First-principles data

solid Mn2(C4H14NSi2)4 (C4H14NSi2 has SMILES C[SiH](C)[N-][SiH](C)C), molecular crystal, space group P-1, 1 formula unit per primitive cell / rev-vdW-DF2 (remark: the crystal's bond lengths may be wrong, to judge by measurements) / Mn-N bond length (avg.): 2.040 Å / mean bridged Mn-Mn distance: 2.655 Å / shortest non-bonded Si...H distance between molecules: 3.25 Å / shortest non-bonded C...H distance between molecules: 2.91 Å / shortest intermolecular H···H distance: 2.37 Å